DFT results

- bilayer of WSSe (S-W-Se from the bottom) on MoSSe (S-Mo-Se from the bottom) in AbA CbC stacking, site order bottom to top, uppercase = anion, coherently strained layers: r2SCAN+rVV10 (remark: not checked against measurements) theoretical E_gap 1.23 eV
- HfO2:Si (6.25 cat%) in the monoclinic P21/c phase, Hf30Si2O64 SQS supercell, one configuration, matched to the polar phase's (001) plane at 0% biaxial strain, own lowest-energy orientation: HSE06 on r2SCAN+rVV10 geometries (remark: not checked against measurements) theoretical E_gap (counting any defect levels) 5.89 eV
- wurtzite AlN with Cr on 33.3% of the cation sites, stress-free, one quasi-random Al32Cr16N48 cell: LDA (remark: the same calculation in HSE06 missed its lab check; a structure has almost no gap, so the k-mesh may be too coarse) theoretical E_gap (counting any defect levels) 0.02 eV
- rutile-type TiO2, (001)-oriented film, in-plane lattice constants fixed to those of WO2, space group I-4: DD-PBE0 on r2SCAN+rVV10 geometries (remark: not checked against measurements) theoretical E_gap 3.84 eV